Calculated properties

According to RPBE, Si dangling-bond defect of the N_2O≡Si type near the interface of Si4O5N2 on Si(001) (4.1 Å into the amorphous Si4O5N2 from interface 1, total charge 0, reaction: Si-H + HF → Si-F + H2) (remark: one path at one site in one model; an end point may not be fully relaxed; the products have a lower arrangement; not checked against measurements) has an energy of the reaction end point, taking the isolated charge-neutral passivated site plus HF(g) as zero of -0.49 eV.

According to HSE06 hybrid DFT, a N3≡Ga• dangling bond near the SiO2/GaN polar-face interfaces (0.7 Å into the GaN from interface 1, the Ga face, (0001), of GaN against SiO2, total charge 0, reaction: Ga-H + HF → Ga-F + H2) (remark: one path at one site in one model; the H2 is bound to the site; an end point may not be fully relaxed; the path dips below its end; not checked against measurements) has an energy of the reaction end point, taking the isolated charge-neutral passivated site plus HF(g) as zero of -0.60 eV.

According to r²SCAN+rVV10, a Ga dangling bond with two As and one O back-bond near the Al2O3/Ga-terminated GaAs(001) interface (0.8 Å into the GaAs from interface 1, the upper cation-terminated (001) face of GaAs against Al2O3, total charge 0, reaction: Ga-H + HF → Ga-F + H2) (remark: one path at one site in one model; the products have a lower arrangement; not checked against measurements) has an energy of the reaction end point, taking the isolated charge-neutral passivated site plus HF(g) as zero of -0.76 eV.

At the r2SCAN meta-GGA level, a Si dangling bond (backed by two Si and one Ge, a centre of the Pb family) near the interface of SiO2 on Si0.75Ge0.25(001) pseudomorphic to Si (0.9 Å into the Si0.75Ge0.25 from interface 1, total charge 0, reaction: Si-H + HF → Si-F + H2) (remark: one path at one site in one model; the products have a lower arrangement; not checked against measurements) shows an energy of the reaction end point, taking the isolated charge-neutral passivated site plus HF(g) as zero of -0.80 eV.